First-principles data

Al₂Ga₃N₄P (space group Cm), neutral aluminum-on-gallium antisite defect (Al_Ga) (site 1 of 3), 30-atom cell, from the pure elements / DFT-PBEsol / formation energy: -1.3 eV